{"compound": "AlN(0001) with its top Al layer fully capped by OH and H₂O in a 3:1 ratio", "system": "Al atom (bonded to 3 Cl, and to 3 O of the surface) of intact adsorbed AlCl3, coverage 1.00 per nm²", "method": "r2SCAN ΔSCF on r2SCAN+rVV10 geometries", "remark": "not checked against measurements; the slab has an unscreened polarization field; the surface is metastable, as it has a lower form; a bond of the surface opens", "core-level Al 2p3/2 binding-energy shift (relative to Al bonded to 3 Cl in gaseous AlCl3) [eV]": -3.30, "initial-state part of the Al 2p3/2 shift (relative to Al bonded to 3 Cl in gaseous AlCl3) [eV]": -2.09, "final-state (screening) part of the Al 2p3/2 shift (relative to Al bonded to 3 Cl in gaseous AlCl3) [eV]": -1.21}
{"compound": "Al₂O₃(0001) (α phase, clean surface)", "system": "surface Al atom (bonded to 3 O, and to Si of the adsorbate; 0.5 Å above the adsorbate-free surface's top heavy atom) beside intact adsorbed SiH2, coverage 0.73 per nm²", "method": "r2SCAN ΔSCF on r2SCAN+rVV10 geometries", "remark": "its lab check passed, but had no case like this; at best metastable, as a reacted form is lower", "core-level Al 2p3/2 binding-energy shift (relative to the substrate's own line) [eV]": -0.42, "initial-state part of the Al 2p3/2 shift (relative to the substrate's own line) [eV]": -0.37, "final-state (screening) part of the Al 2p3/2 shift (relative to the substrate's own line) [eV]": -0.05}